r²SCAN+rVV10 predicts that Ti(0001) with adsorbed SiH₃(NiPr₂) and no other surface species or termination layer (coverage 0.84 per nm², intact) (remark: the slab's magnetism is unchecked; the slab's magnetism is probably much exaggerated; at best metastable, as a reacted form is lower in r2SCAN+rVV10) has a min. nonbonded d(H···Ti), H in adsorbate, Ti in surface of 2.67 Å, a largest Si-H bond length change, adsorbed minus free molecule of -0.011 Å and a largest C-H bond length change, adsorbed minus free molecule of 0.010 Å.